First-principles data

Formula, Space group, Case, Theory, Result
In₇SnO₁₂ (indium tin oxide), #148, -, DFT-r2SCAN, "Drude plasma frequency calculated with r2SCAN 2.93 eV; r2SCAN square-wire resistivity ρ (w = 8 nm, T = 300 K) 73.6 μΩ-cm; phonon contribution to the electrical resistivity at 77 K (Ziman formula) 0.54 μΩ-cm; Drude relaxation time at 300 K (r2SCAN) 44.5 fs; phonon-limited temperature coefficient of resistivity α (r2SCAN, 300 K) 0.523 % per K; ratio of the largest to the smallest principal resistivity calculated with r2SCAN 1.01"
Li-Pd-Ag compound Li₂PdAg₂, #139, -, DFT-r2SCAN, "Drude plasma frequency calculated with r2SCAN 7.37 eV; r2SCAN square-wire resistivity ρ (w = 8 nm, T = 300 K) 13.6 μΩ-cm; phonon-limited resistivity at 77 K from the Ziman formula (r2SCAN) 0.91 μΩ-cm; τ_Drude(300 K) 18.5 fs; phonon-limited temperature coefficient of resistivity α (r2SCAN, 300 K) 0.366 % per K; ratio of the largest to the smallest principal resistivity calculated with r2SCAN 1.12"
YCo2Si2, P4/nmm, -, DFT-r2SCAN, "Drude plasma frequency calculated with r2SCAN 3.72 eV; r2SCAN square-wire resistivity ρ (w = 8 nm, T = 300 K) 51.1 μΩ-cm; phonon-limited resistivity at 77 K from the Ziman formula (r2SCAN) 7.82 μΩ-cm; Drude relaxation time at 300 K (r2SCAN) 6.6 fs; phonon-limited temperature coefficient of resistivity α (r2SCAN, 300 K) 0.373 % per K; ρ_max/ρ_min over crystal directions 3.31"
CsK₈Br (cesium potassium bromide), #139, -, DFT-r2SCAN, "Drude plasma frequency calculated with r2SCAN 3.12 eV; r2SCAN square-wire resistivity ρ (w = 8 nm, T = 300 K) 26.0 μΩ-cm; phonon-limited resistivity at 77 K from the Ziman formula (r2SCAN) 2.30 μΩ-cm; Drude relaxation time at 300 K (r2SCAN) 52.2 fs; phonon-limited temperature coefficient of resistivity α (r2SCAN, 300 K) 0.337 % per K; ρ_max/ρ_min over crystal directions 18.70"
Zr₃B₄S, #194, -, DFT-r2SCAN, "Drude plasma frequency calculated with r2SCAN 3.47 eV; r2SCAN square-wire resistivity ρ (w = 8 nm, T = 300 K) 32.8 μΩ-cm; phonon-limited resistivity at 77 K from the Ziman formula (r2SCAN) 0.67 μΩ-cm; Drude relaxation time at 300 K (r2SCAN) 38.2 fs; phonon-limited temperature coefficient of resistivity α (r2SCAN, 300 K) 0.466 % per K; ratio of the largest to the smallest principal resistivity calculated with r2SCAN 1.94"
Ta-Nb-Ga compound TaNb₂Ga₂, #127, spin-orbit: if heavy, "the bands' velocities (r2SCAN, with PBEsol's spin-orbit correction)", Drude plasma frequency calculated with r2SCAN 3.63 eV
TaReSi₄ (tantalum rhenium silicide), #123, spin-orbit: if heavy, "the bands' velocities (r2SCAN, with PBEsol's spin-orbit correction)", Drude plasma frequency calculated with r2SCAN 3.78 eV
Y3BiSb2, Immm, spin-orbit: if heavy, "the bands' velocities (r2SCAN, with PBEsol's spin-orbit correction)", Drude plasma frequency calculated with r2SCAN 2.05 eV
MgHf5N6, C2/m, -, DFT-r2SCAN, "Drude plasma frequency calculated with r2SCAN 6.06 eV; r2SCAN square-wire resistivity ρ (w = 8 nm, T = 300 K) 33.9 μΩ-cm; phonon-limited resistivity at 77 K from the Ziman formula (r2SCAN) 2.68 μΩ-cm; Drude relaxation time at 300 K (r2SCAN) 6.1 fs; phonon-limited temperature coefficient of resistivity α (r2SCAN, 300 K) 0.423 % per K; ρ_max/ρ_min over crystal directions 1.63"
DyNiCuSi2, P4/nmm, -, DFT-r2SCAN, "Drude plasma frequency calculated with r2SCAN 5.33 eV; r2SCAN square-wire resistivity ρ (w = 8 nm, T = 300 K) 20.7 μΩ-cm; phonon-limited resistivity at 77 K from the Ziman formula (r2SCAN) 1.44 μΩ-cm; Drude relaxation time at 300 K (r2SCAN) 15.4 fs; phonon-limited temperature coefficient of resistivity α (r2SCAN, 300 K) 0.385 % per K; ratio of the largest to the smallest principal resistivity calculated with r2SCAN 2.76"
Dy2Ni2Sn, P4/mbm, -, DFT-r2SCAN, "Drude plasma frequency calculated with r2SCAN 4.13 eV; r2SCAN square-wire resistivity ρ (w = 8 nm, T = 300 K) 23.4 μΩ-cm; phonon-limited resistivity at 77 K from the Ziman formula (r2SCAN) 5.44 μΩ-cm; τ_Drude(300 K) 10.4 fs; phonon-limited temperature coefficient of resistivity α (r2SCAN, 300 K) 0.347 % per K; ratio of the largest to the smallest principal resistivity calculated with r2SCAN 2.09"
Pd-Au-Cd compound Pd₃Au₂Cd, #12, -, DFT-r2SCAN, "Drude plasma frequency calculated with r2SCAN 5.52 eV; r2SCAN square-wire resistivity ρ (w = 8 nm, T = 300 K) 11.5 μΩ-cm; phonon-limited resistivity at 77 K from the Ziman formula (r2SCAN) 0.66 μΩ-cm; τ_Drude(300 K) 47.3 fs; phonon-limited temperature coefficient of resistivity α (r2SCAN, 300 K) 0.348 % per K; ratio of the largest to the smallest principal resistivity calculated with r2SCAN 1.38"
Ti-Rh-Ga compound Ti₂Rh₅Ga, #55, -, DFT-r2SCAN, "Drude plasma frequency calculated with r2SCAN 2.91 eV; r2SCAN square-wire resistivity ρ (w = 8 nm, T = 300 K) 51.7 μΩ-cm; phonon-limited resistivity at 77 K from the Ziman formula (r2SCAN) 6.96 μΩ-cm; Drude relaxation time at 300 K (r2SCAN) 12.2 fs; phonon-limited temperature coefficient of resistivity α (r2SCAN, 300 K) 0.365 % per K; ρ_max/ρ_min over crystal directions 1.83"
Rb-Au compound Rb₃Au₇, #65, -, DFT-r2SCAN, "Drude plasma frequency calculated with r2SCAN 3.40 eV; r2SCAN square-wire resistivity ρ (w = 8 nm, T = 300 K) 34.9 μΩ-cm; phonon-limited resistivity at 77 K from the Ziman formula (r2SCAN) 8.28 μΩ-cm; Drude relaxation time at 300 K (r2SCAN) 12.0 fs; phonon-limited temperature coefficient of resistivity α (r2SCAN, 300 K) 0.338 % per K; ρ_max/ρ_min over crystal directions 3.76"
HoAlB₄ (holmium aluminum boride), #191, -, DFT-r2SCAN, "Drude plasma frequency calculated with r2SCAN 5.62 eV; r2SCAN square-wire resistivity ρ (w = 8 nm, T = 300 K) 18.9 μΩ-cm; phonon-limited resistivity at 77 K from the Ziman formula (r2SCAN) 1.33 μΩ-cm; Drude relaxation time at 300 K (r2SCAN) 12.0 fs; phonon-limited TCR at 300 K 0.463 % per K; ratio of the largest to the smallest principal resistivity calculated with r2SCAN 1.78"
Dy-Ni-Sn compound DyNiSn, #62, -, DFT-r2SCAN, "Drude plasma frequency calculated with r2SCAN 3.53 eV; r2SCAN square-wire resistivity ρ (w = 8 nm, T = 300 K) 38.8 μΩ-cm; phonon contribution to the electrical resistivity at 77 K (Ziman formula) 7.49 μΩ-cm; Drude relaxation time at 300 K (r2SCAN) 10.2 fs; phonon-limited temperature coefficient of resistivity α (r2SCAN, 300 K) 0.348 % per K; ratio of the largest to the smallest principal resistivity calculated with r2SCAN 1.96"
Zr3C2Te, P63/mmc, spin-orbit: if heavy, "the bands' velocities (r2SCAN, with PBEsol's spin-orbit correction)", Drude plasma frequency calculated with r2SCAN 2.97 eV
Sc-Co compound Sc₅Co₂, #15, -, DFT-r2SCAN, "Drude plasma frequency calculated with r2SCAN 1.54 eV; r2SCAN square-wire resistivity ρ (w = 8 nm, T = 300 K) 312.0 μΩ-cm; phonon-limited resistivity at 77 K from the Ziman formula (r2SCAN) 63.36 μΩ-cm; τ_Drude(300 K) 5.8 fs; phonon-limited temperature coefficient of resistivity α (r2SCAN, 300 K) 0.355 % per K; ratio of the largest to the smallest principal resistivity calculated with r2SCAN 1.49"
Pt-Cu compound PtCu₇, #225, spin-orbit: if heavy, "the bands' velocities (r2SCAN, with PBEsol's spin-orbit correction)", Drude plasma frequency calculated with r2SCAN 5.84 eV
Li4B3C5, P63/mmc, -, DFT-r2SCAN, "Drude plasma frequency calculated with r2SCAN 3.41 eV; r2SCAN square-wire resistivity ρ (w = 8 nm, T = 300 K) 42.0 μΩ-cm; phonon-limited resistivity at 77 K from the Ziman formula (r2SCAN) 0.22 μΩ-cm; Drude relaxation time at 300 K (r2SCAN) 45.0 fs; phonon-limited TCR at 300 K 0.609 % per K; ratio of the largest to the smallest principal resistivity calculated with r2SCAN 1.37"
Ti₇Cd₃C₄ (titanium cadmium carbide), #166, -, DFT-r2SCAN, "Drude plasma frequency calculated with r2SCAN 3.06 eV; r2SCAN square-wire resistivity ρ (w = 8 nm, T = 300 K) 34.6 μΩ-cm; phonon-limited resistivity at 77 K from the Ziman formula (r2SCAN) 3.84 μΩ-cm; Drude relaxation time at 300 K (r2SCAN) 17.1 fs; phonon-limited temperature coefficient of resistivity α (r2SCAN, 300 K) 0.410 % per K; ρ_max/ρ_min over crystal directions 3.06"
PmMgIr, P21/m, -, DFT-r2SCAN, "Drude plasma frequency calculated with r2SCAN 2.70 eV; r2SCAN square-wire resistivity ρ (w = 8 nm, T = 300 K) 43.6 μΩ-cm; phonon-limited resistivity at 77 K from the Ziman formula (r2SCAN) 7.09 μΩ-cm; Drude relaxation time at 300 K (r2SCAN) 18.7 fs; phonon-limited temperature coefficient of resistivity α (r2SCAN, 300 K) 0.350 % per K; ratio of the largest to the smallest principal resistivity calculated with r2SCAN 2.39"
Th₂CH₂, #164, spin-orbit: if heavy, "the bands' velocities (r2SCAN, with PBEsol's spin-orbit correction)", Drude plasma frequency calculated with r2SCAN 3.57 eV
CaPt₂AuB (calcium platinum gold boride), #129, -, DFT-r2SCAN, "Drude plasma frequency calculated with r2SCAN 3.50 eV; r2SCAN square-wire resistivity ρ (w = 8 nm, T = 300 K) 31.9 μΩ-cm; phonon-limited resistivity at 77 K from the Ziman formula (r2SCAN) 4.13 μΩ-cm; τ_Drude(300 K) 16.4 fs; phonon-limited temperature coefficient of resistivity α (r2SCAN, 300 K) 0.391 % per K; ratio of the largest to the smallest principal resistivity calculated with r2SCAN 2.11"
Sc₃GeTe₂, #71, spin-orbit: if heavy, "the bands' velocities (r2SCAN, with PBEsol's spin-orbit correction)", Drude plasma frequency calculated with r2SCAN 3.41 eV
HfTiB4, P6/mmm, spin-orbit: if heavy, "the bands' velocities (r2SCAN, with PBEsol's spin-orbit correction)", Drude plasma frequency calculated with r2SCAN 4.06 eV
DyCuAl, P-62m, -, DFT-r2SCAN, "Drude plasma frequency calculated with r2SCAN 3.84 eV; r2SCAN square-wire resistivity ρ (w = 8 nm, T = 300 K) 36.6 μΩ-cm; phonon-limited resistivity at 77 K from the Ziman formula (r2SCAN) 6.26 μΩ-cm; Drude relaxation time at 300 K (r2SCAN) 9.3 fs; phonon-limited temperature coefficient of resistivity α (r2SCAN, 300 K) 0.358 % per K; ratio of the largest to the smallest principal resistivity calculated with r2SCAN 1.37"
Pr₂NiAs₂ (praseodymium nickel arsenide), #194, -, DFT-r2SCAN, "Drude plasma frequency calculated with r2SCAN 2.06 eV; r2SCAN square-wire resistivity ρ (w = 8 nm, T = 300 K) 88.3 μΩ-cm; phonon-limited resistivity at 77 K from the Ziman formula (r2SCAN) 9.65 μΩ-cm; τ_Drude(300 K) 20.2 fs; phonon-limited temperature coefficient of resistivity α (r2SCAN, 300 K) 0.357 % per K; ratio of the largest to the smallest principal resistivity calculated with r2SCAN 2.02"
Y-Mg-Ni compound Y₆MgNi₂, #71, -, DFT-r2SCAN, "Drude plasma frequency calculated with r2SCAN 1.63 eV; r2SCAN square-wire resistivity ρ (w = 8 nm, T = 300 K) 311.9 μΩ-cm; phonon-limited resistivity at 77 K from the Ziman formula (r2SCAN) 66.19 μΩ-cm; Drude relaxation time at 300 K (r2SCAN) 5.7 fs; phonon-limited TCR at 300 K 0.345 % per K; ratio of the largest to the smallest principal resistivity calculated with r2SCAN 1.28"
PrNi5P2, Immm, -, DFT-r2SCAN, "Drude plasma frequency calculated with r2SCAN 2.96 eV; r2SCAN square-wire resistivity ρ (w = 8 nm, T = 300 K) 62.1 μΩ-cm; phonon-limited resistivity at 77 K from the Ziman formula (r2SCAN) 8.90 μΩ-cm; Drude relaxation time at 300 K (r2SCAN) 10.2 fs; phonon-limited TCR at 300 K 0.366 % per K; ratio of the largest to the smallest principal resistivity calculated with r2SCAN 1.43"
NiPd3Si4, P21/m, -, DFT-r2SCAN, "Drude plasma frequency calculated with r2SCAN 5.08 eV; r2SCAN square-wire resistivity ρ (w = 8 nm, T = 300 K) 21.3 μΩ-cm; phonon-limited resistivity at 77 K from the Ziman formula (r2SCAN) 2.52 μΩ-cm; Drude relaxation time at 300 K (r2SCAN) 11.4 fs; phonon-limited temperature coefficient of resistivity α (r2SCAN, 300 K) 0.370 % per K; ratio of the largest to the smallest principal resistivity calculated with r2SCAN 1.44"
Hf₃Al₇Si₂ (hafnium aluminum silicide), #119, spin-orbit: if heavy, "the bands' velocities (r2SCAN, with PBEsol's spin-orbit correction)", Drude plasma frequency calculated with r2SCAN 3.02 eV